DFT results

| Formula | Symmetry | Method | Spin splitting of the valence band [meV] | Spin-splitting coefficient αVB [eV Å] | Spin splitting of the conduction band [meV] | Spin-splitting strength α in the conduction band [eV Å] |
|---|---|---|---|---|---|---|
| CsK2At3 | P-3m1 | r2SCAN with spin–orbit coupling | 0.00 | 0.00 | 0.00 | 0.00 |
| RbLiTiO₃ (rubidium lithium titanium oxide) | Cmcm | r2SCAN with spin–orbit coupling | 0.00 | 0.00 | 0.00 | 0.00 |